First-principles data

crystal  space group  case  theory  remark  vacuum work function [eV]  experiment
TaW2CN2 (010) surface  Amm2  13.2 Å film  r²SCAN+rVV10  -  4.83  -
AlB2  -  (11-20) film, about 8 Å thick, with W for the outermost Al  LDA  -  5.53  -
B2 cobalt monoaluminide (110) surface  -  14.1 Å film  GGA-PBE  -  4.87  -
alpha-titanium (11-20) surface  -  7.3 Å film  LDA  -  3.23  Ti (P63/mmc): work function 4.33 eV (approximate)
PdNiSi2  Pmn21  (100) surface, 5.1 Å film  GGA-PBEsol  -  4.59  -
tellurium  -  thin (10-11)-oriented layer, about 10 Å thick  GGA-PBE  -  4.31  -
TiTaWMo (010) surface  Cmm2  6.8 Å film  LDA  -  5.01  -
Hf2SSe2Te  Pm  sheet, 2 layers  LDA  doubtful  5.10  -
barium silicide (110) surface  I41/amd  5.0 Å film  GGA-PBE  -  2.73  -
manganese ditelluride (001) surface  Fd-3m  8.2 Å film  GGA-PBE  -  4.89  -
VSSe  P3m1  free-standing 2D crystal, 2 layers  PBE+D3(BJ)  -  4.91  -
TiRuO4 (010) surface  Cmmm  13.3 Å film  GGA-PBE  -  5.88  -
wolfram (110) surface  Im-3m  6.7 Å film  GGA-PBEsol  -  4.93  work function 5.15 eV (bcc, single crystal, (110) face, contact potential difference)
NiFe (10-10) surface  R-3m  5.1 Å film  LDA  -  4.59  -
Co2Sb (100) surface  P4/nmm  9.3 Å film  GGA-PBEsol  -  4.59  -
VWGe2Si2  P4/mmm  (110) surface, 6.8 Å film  GGA-PBEsol  -  4.34  -